DFT results

Crystal & Functional & Remark & Result \\
\hline
decomposition of surface-bound CHF$_2$ to surface-bound CF$_2$ and hydrogen adatom on Ir(211) & harmonic transition-state theory on r2SCAN+rVV10//rev-vdW-DF2 & the same calculation in rev-vdW-DF2 missed its lab check on barriers; the saddle is mainly another motion than the bond's breaking & log10(k$_1$/s⁻¹), forward step, T = 200 °C 10.0; log10(k$_1$/s⁻¹), forward step, T = 300 °C 10.4; log10(k$_1$/s⁻¹), forward step, T = 400 °C 10.7; log10 k$_b$ (s⁻¹ per site, unit coverages) at 300 °C 2.2 \\
decomposition of surface-bound RuO$_2$ to surface-bound RuO and oxygen adatom on Ru(10-11) & harmonic transition-state theory on optB88-vdW//rev-vdW-DF2 & the same calculation in rev-vdW-DF2 missed its lab check on barriers & log10(k$_1$/s⁻¹), forward step, T = 200 °C 6.2; log10(k$_1$/s⁻¹), forward step, T = 300 °C 7.5; log10(k$_1$/s⁻¹), forward step, T = 400 °C 8.4; log10 k$_b$ (s⁻¹ per site, unit coverages) at 300 °C 6.6; log10 γ at 300 °C, γ = reaction probability per gas-surface collision 0.0 \\